DFT (LDA) predicts that a two-dimensional structure of Zr<sub>2</sub>S<sub>3</sub>Se has an ionization potential (IP) of 6.2 eV.